{"compound": "triclinic C16H13N3", "space_group": "P-1, no. 2", "method": "r²SCAN+rVV10", "electron band mass [m₀]": 14.00}
{"compound": "triclinic C12H14Cl2N2OSZn", "space_group": "P-1, no. 2", "method": "r²SCAN+rVV10", "electron band mass [m₀]": 16.00}
{"compound": "Cs4Pm3BiS8", "space_group": "R-3m", "method": "r²SCAN+rVV10", "electron band mass [m₀]": 0.58}
{"compound": "cubic NaLiMgGe", "space_group": "F-43m, no. 216", "method": "r2SCAN meta-GGA", "electron band mass [m₀]": 0.25}
{"compound": "monoclinic MnO(SeO4)", "space_group": "C2/c, no. 15", "method": "r²SCAN+U", "electron band mass [m₀]": 1.80}
{"compound": "triclinic NiCoO3", "space_group": "P-1, no. 2", "method": "r²SCAN+U", "electron band mass [m₀]": 4.80}
{"compound": "MnO(OH)", "space_group": "Pnma", "method": "r²SCAN+U", "electron band mass [m₀]": 2.40}
{"compound": "SrSn3O4", "space_group": "P-62c", "method": "r2SCAN meta-GGA", "electron band mass [m₀]": 0.62}